Simulation summary

[MACE-MPA-0 (machine-learned potential)] ordered In0.75Ga0.25Se0.5S0.5 (space group No. 156), neutral Vac_Se defect (site 2 of 2), +1.5% biaxial (0001) strain, 32-atom supercell, elemental reference states (remark: doubtful: it includes the strain energy of another functional's geometry): formation enthalpy = 1.8 eV